Simulation summary

Formula	Symmetry	Case	Method	Density of states within about 0.4 eV of the Fermi level [states/eV per atom]
intermetallic Ni2Cu4Al9	P-3m1	under 20 GPa	PBEsol	0.208